Calculated properties

Formula	Symmetry	System	Theory	Result
intermetallic CoNiAl$_{2}$	P4/mmm, #123	keeping the CoPtAl$_{2}$ lattice	GGA-PBE	net spin moment 0.16 Bohr magnetons per atom
In2Ga3AlN6	Cm	+1.5% biaxial strain in the (100) plane, other dimensions held	GGA-PBEsol	⟨d$_{NN}$⟩ 1.963 Å; min. In–1NN distance 2.101 Å; d$_{max}$ from In to its first coordination shell 2.192 Å